Si(111) surface with each topmost Si atom bonded to one H atom, etch step (*Si)GeH3 + H(g) → *Si• + GeH4(g) (H• breaking the last Ge-Si back bond, from the Ge side), 1.15 nm² surface cell
functional: r²SCAN+rVV10
zero-point vibrational energy (ZPVE) correction to the pre-reaction adsorption energy: 0.02 eV
ΔZPE of reaction (isolated reactants to isolated products): 0.17 eV

clean iridium (111) surface, reaction HfCl4 → HfCl3* + Cl* (dissociative adsorption), 1.02 nm² surface cell
functional: r²SCAN+rVV10
zero-point vibrational energy (ZPVE) correction to the adsorption energy of the reactant before it reacts: 0.02 eV
zero-point energy correction to the reaction energy from the separated reactants to the product: 0.01 eV

bare Mo(110), reaction Si2H6 → SiH3* + SiH3* (dissociative adsorption), 1.12 nm² cell
functional: r²SCAN+rVV10
zero-point vibrational energy (ZPVE) correction to the adsorption energy of the reactant before it reacts: -0.08 eV
zero-point energy correction to the reaction energy from the separated reactants to the product: -0.12 eV

OH-covered amorphous InGaZnO4 (6.9 nm⁻²), etch step *Ga + *OH + HBr(g) → *Ga-Br + H2O(g) (HBr turning OH into H2O, with its Br going to Ga), 1.16 nm² surface cell
functional: r²SCAN+rVV10
remark: one patch of a glass that a learned potential made; the surface is metastable, as it has a lower form
ΔZPE_ads (before reaction): 0.04 eV
ΔZPE of reaction (separated reactants → separated products): 0.06 eV